GaAlNP in P1 by optB86b-vdW (remark: doubtful: it includes the strain energy of another functional's geometry) → alloy formation enthalpy from the R3m parent compounds Al2NP and Ga2NP -19.28 meV atom⁻¹